Q: What does LAK on r2SCAN geometries give for an O atom (bonded to 3 In; 3.84 Å from the defect) at interstitial H (charge -1; as H on metal; nearest metals In at 2.0 Å, In at 2.0 Å, Zn at 2.4 Å, Zn at 2.8 Å and In at 3.6 Å) in a-InGaZnO (In:Ga:Zn = 5:1:3) (remark: such values missed their lab check; a learned potential made the glass; usually not the lowest form at this charge)?
A: The NQCC C_Q for ¹⁷O is 5.56 MHz.

Task: estimate the rev-vdW-DF2 result for BH2OC(CF3)(CHC(CF3)(O))* on Cu(111) (remark: some starts fell apart, so it may be short-lived).
Answer: ΔE_ZPE,ads -0.14 eV, net QTAIM charge on the adsorbate -1.10 e, ΔΦ (after minus before adsorption) at one adsorbate per 1.41 nm² 0.37 eV and highest adsorbate normal-mode frequency (harmonic approximation) 3058 cm^-1

Task: estimate the PBEsol (partly with r2SCAN force constants) + T-matrix and Boltzmann transport result for an aluminum substitutional on carbon in 4H-silicon carbide (4H, hex. C site, net charge -1, 1E+20 defects/cc, excl. free-carrier scattering, orientation avg.) (remark: the same calculation in r2SCAN missed its lab check on dopants that give free carriers; from a small supercell, whose images affect the defect strongly).
Answer: lattice thermal conductivity κ_L at 300 K in the mass-only approximation for defect scattering 370 W/m-K

Q: What does PBEsol on r2SCAN geometries give for Pt substituted at the Pd position in non-crystalline Pd78Cu6Si16 (average over sites) (remark: not checked against measurements; a learned potential made the glass; sites were chosen for an easy hop of the host's atom)?
A: The binding energy to a neighboring Pd vacancy (positive = attractive) is 0.01 eV.

Q: What does r2SCAN ΔSCF on r2SCAN+rVV10 geometries give for a C atom (bonded to H, O and 2 C) of intact adsorbed AlMe2(OiPr) on amorphous SiO2 with 4.1 Si-CH3 groups/nm² (surface concentration Γ = 0.69 nm⁻²) (remark: not checked against measurements; one small patch, and a learned potential made the glass)?
A: The C 1s core-level shift with respect to C bound to H, O and 2 C in gas-phase dimethylaluminum isopropoxide is -0.16 eV, the initial-state part of the C 1s shift (relative to C bonded to H, O and 2 C in gaseous AlMe2(OiPr)) is 0.71 eV and the final-state (screening) part of the C 1s shift (relative to C bonded to H, O and 2 C in gaseous AlMe2(OiPr)) is -0.87 eV.

Task: estimate the DD-RSH-CAM result for argon at an interstitial site in corundum (alumina) (remark: the carriers may be the host's own; a lower state may be missing; the guest may have taken a host atom's site; the host's gap may be too wide; this method missed its lab check).
Answer: transition level ε(3+/2+) measured from the VBM 2.68 eV, transition level ε(3+/2+) measured down from the CBM 7.30 eV, transition level ε(2+/0) measured from the VBM 4.02 eV and transition level ε(2+/0) measured down from the CBM 5.96 eV

Task: estimate the r²SCAN result for C54 TiSi2(001) roughened by 0.25 monolayer of its own atoms on random lattice sites (mean of 2 samples, 157 Å² surface cell, with a the shortest axis and c the longest) (remark: not checked against measurements; the bare face reconstructs in this cell; a lower electronic state was found but not used).
Answer: k∥-conserving fraction of electron reflection 0.35 and interband reflection fraction for electrons 0.51

Task: estimate the HSE06-D3(BJ)//r2SCAN+rVV10 result for the reaction Si-H* + Si2Cl6 → Si-Cl* + SiH(SiCl3)Cl2 (ligand's swap with surface hydrogen; SiCl3 = trichlorosilyl) on hydrogen-passivated Si(100)-2×1 surface with one H bonded to each dimer Si atom (lateral cell size 1.18 nm²) (remark: its k-points omit Γ, so the gap may be too wide).
Answer: slab LUMO energy relative to vacuum after the reaction step (any gaseous product removed) -3.62 eV